Calculated properties

(102) twin interface in monoclinic HfO2; PBEsol (remark: not checked against measurements); grain boundary energy 1.009 J/m²
Σ51 (1 1 10)[1-10] symmetric tilt grain boundary in bcc W; RPBE (remark: the same calculation in r2SCAN missed its lab check); grain boundary energy 2.042 J/m²